crystal & theory & remark & harmonic free energy of adsorption at 10 Pa (200 °C) [eV] & harmonic free energy of adsorption at 10 Pa (300 °C) [eV] & harmonic free energy of adsorption at 10 Pa (400 °C) [eV] \\
\hline
cyclo[CH(SiI3)CHCHCHCH] on Mo/Si-terminated (110)-oriented tetragonal MoSi2 & optB88-vdW//rev-vdW-DF2 & the same calculation in rev-vdW-DF2 missed its lab check on binding energies; some starts fell apart, so it may be short-lived & -1.57 & -1.28 & -0.99 \\